Calculated properties

Ag solute at the (112̄1)[11̄00] symmetrical tilt grain boundary in hcp Ru, areal solute density 1/0.84 nm⁻²; DFT-PBEsol (remark: the same calculation in r2SCAN missed its lab check); segregation energy at the most stable site, relative to a substitutional site in bulk Ru (negative = favorable segregation): -0.47 eV